Calculated properties

Calculations on the pre-reactive complex for gas-phase ligand exchange between ZrH$_{2}$Cl$_{2}$ and BH$_{3}$ to form ZrH$_{3}$Cl and BH$_{2}$Cl (singlet state) with ωB97M-V//ωB97X-D3(BJ) (remark: not checked against measurements) yield a ΔH_298 with respect to the isolated reactants of -226.3 kJ/mol.
Calculations on the reactant complex of the gas-phase abstraction Ti(N(CH3)2)2Cl2 + NH2 → Ti(CH3NCH2)(N(CH3)2)Cl2 + NH3 (in the doublet electronic state) with PW6B95-D3(BJ)//ωB97X-D3(BJ) (remark: not checked against measurements) yield a ΔH_298 with respect to the isolated reactants of -47.8 kJ/mol.
With r2SCAN-D4//ωB97X-D3(BJ), we obtain for a reaction intermediate along the gas-phase insertion pathway from TiF$_{4}$ and GeH$_{2}$ to Ti(GeH$_{2}$F)F$_{3}$ (multiplicity 1, old and new bonds coexisting, off-pathway) (remark: not checked against measurements) a ΔH_298 with respect to the isolated reactants of -75.6 kJ/mol.
Calculations on the GaH$_{2}$(C$_{2}$H$_{5}$)···BH$_{2}$CH$_{2}$CH$_{3}$ product complex formed by gas-phase ligand exchange between GaH(C$_{2}$H$_{5}$)$_{2}$ and BH$_{3}$ (singlet state) with PW6B95-D3(BJ)//ωB97X-D3(BJ) (remark: not checked against measurements) yield a ΔH_298 with respect to the isolated reactants of -156.7 kJ/mol.
Calculations on the intermediate complex on the reactant side of the transition state for the gas-phase insertion MoCl$_{5}$ + GeH$_{2}$ → Mo(GeH$_{2}$Cl)Cl$_{4}$ (in the doublet electronic state) with r2SCAN-D4//ωB97X-D3(BJ) (remark: not checked against measurements) yield a ΔH_298 with respect to the isolated reactants of -125.2 kJ/mol.
Calculations on the pre-reactive complex for gas-phase ligand exchange between WOF$_{4}$ and Al(C$_{2}$H$_{5}$)$_{3}$ to form WO(C$_{2}$H$_{5}$)F$_{3}$ and Al(C$_{2}$H$_{5}$)$_{2}$F (singlet state) with PW6B95-D3(BJ)//ωB97X-D3(BJ) (remark: not checked against measurements) yield a ΔH_298 with respect to the isolated reactants of -43.3 kJ/mol.
Calculations on the reactant complex of the gas-phase silylation WH2Cp2 + Si2Cl6 → WH(SiCl3)Cp2 + SiHCl3 (singlet state) with ωB97M-V//ωB97X-D3(BJ) (remark: not checked against measurements) yield a ΔH_298 with respect to the isolated reactants of -26.2 kJ/mol.
With r2SCAN-D4//ωB97X-D3(BJ), we obtain for an intermediate in the gas-phase formation of ScBrCl$_{2}$ and BBr$_{2}$Cl from ScCl$_{3}$ and BBr$_{3}$ via ligand exchange (multiplicity 1, old and new bonds coexisting, off-pathway) (remark: not checked against measurements) a ΔH_298 with respect to the isolated reactants of -66.5 kJ/mol.
Calculations on the reactant complex of the gas-phase abstraction Ti(CH3CH(CH3)O)4 + CH3 → Ti(CH3CH(CH3)O)3(CH3C(CH3)O) + CH4 (in the doublet electronic state) with r2SCAN-D4//ωB97X-D3(BJ) (remark: not checked against measurements) yield a ΔH_298 with respect to the isolated reactants of -4.9 kJ/mol.
With PBE0-D3(BJ)//ωB97X-D3(BJ), we obtain for the product complex of the gas-phase ligand exchange MoH2Cp2 + SiCl4 → MoHCp2Cl + SiHCl3 (singlet) (remark: not checked against measurements) a ΔH_298 with respect to the isolated reactants of 3.9 kJ/mol.
Calculations on the reactant complex of the gas-phase reaction HfCp2Cl2 + Si(OSiH3)3 → HfCp2Cl + SiCl(OSiH3)3 (doublet; second reactant: a molecular model of an E′ centre, which is a threefold Si with an unpaired electron; surface modeled: silica) with PBE0-D3(BJ)//ωB97X-D3(BJ) (remark: not checked against measurements; strong spin-orbit coupling is left out) yield a ΔH_298 with respect to the isolated reactants of -39.4 kJ/mol.
Calculations on an intermediate of the gas-phase ligand exchange Ru(CH3)Cp(CO)2 + Al(CH3)3 → Ru(CH3)2(CO)2 + Al(CH3)2Cp (spin multiplicity 1, containing both the breaking and the forming bonds) with r2SCAN-D4//ωB97X-D3(BJ) (remark: not checked against measurements) yield a ΔH_298 with respect to the isolated reactants of 32.3 kJ/mol.
With r2SCAN-D4//ωB97X-D3(BJ), we obtain for the reactant complex of the gas-phase protolysis Nb((CH3)3CN)(N(CH3)2)3 + N2H4 → Nb((CH3)3CN)(N(CH3)2)2(NH2NH) + HN(CH3)2 (singlet) (remark: not checked against measurements) a ΔH_298 with respect to the isolated reactants of -41.2 kJ/mol.
Calculations on the product complex of the gas-phase oxygen transfer IrCl(CO)2 + N2O → IrOCl(CO)2 + N2 (singlet state) with PW6B95-D3(BJ)//ωB97X-D3(BJ) (remark: not checked against measurements; strong spin-orbit coupling is left out) yield a ΔH_298 with respect to the isolated reactants of -50.0 kJ/mol.
With ωB97M-V//ωB97X-D3(BJ), we obtain for the product complex of the gas-phase protolysis Ni(CH2CHCH2)Cp + HBr → NiCpBr + CH3CHCH2 (singlet state) (remark: not checked against measurements) a ΔH_298 with respect to the isolated reactants of -113.9 kJ/mol.
Calculations on the post-reactive complex in the gas-phase reaction of CuCl with HBr to give CuBr and HCl (singlet state) with ωB97M-V//ωB97X-D3(BJ) (remark: not checked against measurements) yield a ΔH_298 with respect to the isolated reactants of -96.6 kJ/mol.
Calculations on the pre-reactive complex for gas-phase ligand exchange between Ta(C$_{2}$H$_{5}$)(CH$_{3}$)$_{3}$Cl and Zn(C$_{2}$H$_{5}$)$_{2}$ to form Ta(C$_{2}$H$_{5}$)$_{2}$(CH$_{3}$)$_{3}$ and Zn(C$_{2}$H$_{5}$)Cl (singlet state) with PBE0-D3(BJ)//ωB97X-D3(BJ) (remark: not checked against measurements) yield a ΔH_298 with respect to the isolated reactants of -19.3 kJ/mol.
With ωB97M-V//ωB97X-D3(BJ), we obtain for the SiBr$_{3}$CH$_{2}$CH$_{3}$···Al(C$_{2}$H$_{5}$)$_{2}$Br product complex formed by gas-phase ligand exchange between SiBr$_{4}$ and Al(C$_{2}$H$_{5}$)$_{3}$ (singlet state) (remark: not checked against measurements) a ΔH_298 with respect to the isolated reactants of -163.3 kJ/mol.
Calculations on the reactant complex of the gas-phase abstraction BBr3 + GeH3 → BBr2 + GeH3Br (doublet) with r2SCAN-D4//ωB97X-D3(BJ) (remark: not checked against measurements) yield a ΔH_298 with respect to the isolated reactants of -42.1 kJ/mol.
With ωB97M-V//ωB97X-D3(BJ), we obtain for the reactant complex of the gas-phase ligand exchange MoHCl3 + BH3 → MoH2Cl2 + BH2Cl (triplet) (remark: not checked against measurements) a ΔH_298 with respect to the isolated reactants of -102.3 kJ/mol.
With ωB97M-V//ωB97X-D3(BJ), we obtain for the reactant complex of the gas-phase protolysis TiCpCl3 + N2H4 → Ti(NH2NH)Cl3 + CpH (singlet) (remark: not checked against measurements) a ΔH_298 with respect to the isolated reactants of -51.9 kJ/mol.
With PBE0-D3(BJ)//ωB97X-D3(BJ), we obtain for the product complex of the gas-phase ligand exchange Co(tmeda)Cl2 + SiH(CH3)3 → CoH(tmeda)Cl + SiCl(CH3)3 (quartet; tmeda: tetramethylethylenediamine) (remark: not checked against measurements) a ΔH_298 with respect to the isolated reactants of 39.8 kJ/mol.
With ωB97M-V//ωB97X-D3(BJ), we obtain for the post-reactive complex in the gas-phase reaction of Si(OCH$_{3}$)$_{4}$ with N$_{2}$H$_{4}$ to give Si(NHNH$_{2}$)(OCH$_{3}$)$_{3}$ and CH$_{3}$OH (singlet state) (remark: not checked against measurements) a ΔH_298 with respect to the isolated reactants of 19.6 kJ/mol.
With PW6B95-D3(BJ)//ωB97X-D3(BJ), we obtain for an intermediate in the gas-phase formation of RhH$_{2}$F$_{4}$ and SiH$_{3}$F from RhHF$_{5}$ and SiH$_{4}$ via ligand exchange (quartet, reactive bonds: old Rh-F and new Si-F only) (remark: not checked against measurements; a species has a lower, rearranged form) a ΔH_298 with respect to the isolated reactants of -221.2 kJ/mol.
Calculations on the post-reactive complex in the gas-phase reaction of Ru(OH)$_{2}$F$_{3}$ with H$_{2}$O to give Ru(OH)$_{3}$F$_{2}$ and HF (in the doublet electronic state) with r2SCAN-D4//ωB97X-D3(BJ) (remark: not checked against measurements) yield a ΔH_298 with respect to the isolated reactants of -77.4 kJ/mol.
Calculations on the post-reaction complex of the abstraction TiF$_{4}$ + GeH$_{3}$ → TiF$_{3}$ + GeH$_{3}$F in the gas phase (in the doublet electronic state) with PBE0-D3(BJ)//ωB97X-D3(BJ) (remark: not checked against measurements) yield a ΔH_298 with respect to the isolated reactants of -39.8 kJ/mol.
With r2SCAN-D4//ωB97X-D3(BJ), we obtain for the reactant complex of the gas-phase reaction Ru(dmpd)2 + C6H5OH → Ru(OC6H5)(dmpd) + Hdmpd (singlet; second reactant: a molecular model of a phenolic hydroxyl; surface modeled: an oxidised carbon mask, or a resist; Hdmpd: 2,4-dimethyl-1,3-pentadiene, dmpd: 2,4-dimethylpentadienyl) (remark: not checked against measurements) a ΔH_298 with respect to the isolated reactants of -33.7 kJ/mol.
Calculations on the reactant complex of the gas-phase ligand exchange PtH(MeCp)(CH3)2 + AlH3 → PtH2(MeCp)(CH3) + AlH2(CH3) (singlet) with r2SCAN-D4//ωB97X-D3(BJ) (remark: not checked against measurements) yield a ΔH_298 with respect to the isolated reactants of -64.5 kJ/mol.
With PW6B95-D3(BJ)//ωB97X-D3(BJ), we obtain for the reactant complex of the gas-phase abstraction Ga(CH3)3 + F → Ga(CH2)(CH3)2 + HF (doublet) (remark: not checked against measurements) a ΔH_298 with respect to the isolated reactants of -274.3 kJ/mol.
With PW6B95-D3(BJ)//ωB97X-D3(BJ), we obtain for the MoO$_{2}$(CH$_{3}$)Br···In(CH$_{3}$)$_{2}$Br product complex formed by gas-phase ligand exchange between MoO$_{2}$Br$_{2}$ and In(CH$_{3}$)$_{3}$ (singlet state) (remark: not checked against measurements) a ΔH_298 with respect to the isolated reactants of -116.3 kJ/mol.
Calculations on the reactant complex of the gas-phase protolysis ScCp3 + N2H4 → Sc(NH2NH)Cp2 + CpH (singlet state) with PW6B95-D3(BJ)//ωB97X-D3(BJ) (remark: not checked against measurements) yield a ΔH_298 with respect to the isolated reactants of -60.0 kJ/mol.
With r2SCAN-D4//ωB97X-D3(BJ), we obtain for the reactant complex of the gas-phase protolysis Nb(NH2)3Cl2 + NH3 → Nb(NH2)4Cl + HCl (singlet) (remark: not checked against measurements) a ΔH_298 with respect to the isolated reactants of -79.1 kJ/mol.